PtIrCu2 (#160) by GGA-PBEsol -> volume 13.1 Å³/atom
magnesium metastannate (#62) by r²SCAN -> volume 11.0 Å³/atom